{"compound": "NaScAt4", "space_group": "P2/m, #10", "method": "r²SCAN+rVV10 shifted to the HSE06 gap", "long-wavelength refractive index": 2.28, "electronic contribution to the dielectric constant": 5.21, "optical constant n at 589 nm": 2.54, "birefringence in the long-wavelength limit": 0.095, "double refraction for 589 nm light": 0.289, "direct absorption edge (α = 1 μm⁻¹) [eV]": 2.15}